Simulation summary

formula	symmetry	case	theory	elastic constant C33 [GPa]	elastic constant C44 [GPa]	Poisson's ratio (Hill average)	longitudinal speed of sound in a polycrystal [km/s]	transverse speed of sound in a polycrystal [km/s]	elastic Debye temperature [K]
LuTe₂Tl	No. 194	lattice parameters set to CsLuTe₂ values	r²SCAN	35.73	6.62	0.228	2.208	1.312	128.3
Ge₂RuTa₂	No. 127	-	r²SCAN	304.9	102.6	0.277	5.302	2.946	388.4
RuScZn₅	No. 123	-	PBEsol	116.8	34.26	0.370	4.393	1.992	263.8
AsBa₂GePd₆	No. 166	-	r²SCAN	123.2	20.99	0.377	3.927	1.748	210.3
rhombohedral CuO₂Sc	-	-	HSE06	385.0	20.90	0.346	6.845	3.321	475.2
CaSe	No. 194	-	optB88-vdW	115.6	33.06	0.228	5.033	2.986	329.6
C₂La₃Si₂	No. 139	-	PBEsol	135.9	29.32	0.297	4.741	2.548	308.5
CMn₂	No. 194	lattice parameters set to Mn₂N values	PBEsol	866.9	245.7	0.227	9.329	5.543	896.3